{"formula": "tetragonal ordered Mg0.5Zn0.5Te", "sg": "I-42d, no. 122", "xc": "QSGW", "smallest direct gap from quasiparticle self-consistent GW [eV]": 3.65}